formula; symmetry; functional; reflectance (450 nm) [%]; reflectance (550 nm) [%]; reflectance (633 nm) [%]; reflectance (650 nm) [%]
In3 La2 Rh1; Pmm2; r2SCAN; 45; 51; 50; 51